Computed values

the reaction Ir(cyclo[CH2CHCHCHCHCH])(MeCp)* → Ir(MeCp)* + cyclo[CH2CHCHCHCHCH]* on Ir(211) was studied in rev-vdW-DF2 (remark: this method missed its lab check; a pose with a barely broken bond is lower; an earlier saddle may be higher; the top lies below the separated reactants or products), where its intrinsic activation energy of the surface step, from the adsorbed reactant equals -0.04 eV.

H at the O position in wurtzite BeO (q = +1, without phonon-carrier scattering, orientational average) was studied in r2SCAN + T-matrix and Boltzmann transport (remark: this method missed its lab check on dopants that give free carriers; the defect's scattering is probably a little low), where its 300 K lattice thermal conductivity at a defect density of 1E17 cm-3 equals 353 W/m-K, its phonon thermal conductivity at room temperature and a defect density of 1 × 10¹⁸ cm⁻³ equals 350 W/m-K, its κ_lat(300 K) at a defect concentration of 1×10¹⁹ cm⁻³ equals 319 W/m-K, its lattice thermal conductivity at room temperature for a defect concentration of 1 × 10²⁰ cm⁻³ equals 191 W/m-K and its lattice thermal conductivity at room temperature for a defect concentration of 1 × 10²¹ cm⁻³ equals 70.0 W/m-K.

Within RPBE on r2SCAN geometries, Rh_Ru substitutional defect in amorphous Ru50Ti50 (site average) (remark: the same calculation in r2SCAN missed its lab check; a learned potential made the glass; sites were chosen for an easy hop of the host's atom) is found to have a vacancy-hop activation energy relative to Ru self-diffusion (migration barrier difference minus binding energy) of -0.22 eV.

Within RPBE, PH3 adsorbed on the clean W(110) surface (intact molecule, surface coverage 0.88 nm^-2) (remark: at best metastable, as a reacted form is lower in r2SCAN+rVV10) is found to have a shortest P(adsorbate)-W(surface) bond length of 2.50 Å.